formula & system & method & remark & average transverse effective charge Z*T of Be [e] & average transverse effective charge Z*T of Hf [e] & average transverse effective charge Z*T of O [e] \\
\hline
Be-doped tetragonal (P42/nmc) HfO₂ with Be on 3.12% of cation sites and compensating vacancies on 1.56% of O sites & stress-free, one quasi-random Hf31BeO63 cell & r2SCAN+rVV10 & the tetragonal cell is distorted, and is tetragonal only on average; the cell is held, and may deform if free & 2.03 & 5.20 & -2.59 \\
Be-doped polar orthorhombic HfO₂ (Pca2₁) with Be on 9.38% of cation sites and charge-compensating vacancies on 4.69% of O sites & stress-free, one quasi-random Hf29Be3O61 cell & r2SCAN+rVV10 & the polar phase is strongly distorted; a more distorted form of the stress-free polar phase is lower & 2.11 & 5.10 & -2.53 \\